According to DFT-PBEsol, tetragonal Pb₂SnNb₃O₉ (P4/mmm, tetragonal) (+1.5% [001]/[100] shear strain) has a computed Eg of 0.00 eV. In experiments on GaInO3 (β-Ga2O3 type, C2/m), the band gap is 3.3 eV (approximate). According to DFT-PBEsol, rhombohedral GaInO₃ (R3c, rhombohedral) has a computed direct band gap of 1.448 eV. At the PET-OMat-S (machine-learned potential) level, orthorhombic Sc₂InYN₄ (Cmmm, orthorhombic) shows a ΔEf of -1.31 eV per atom. According to DFT (LDA), orthorhombic TaTi₃Si₄ (Pmmm, orthorhombic) (+1.6% [100] uniaxial strain, lateral dimensions fixed) has an electronic density of states near the Fermi level (within about 0.2 eV) of 0.582 states/eV per atom, an energy difference ΔE with respect to the unstrained lattice of 2.818 meV/atom and a uniaxial tensile stress (negative in compression) of 3.949 GPa.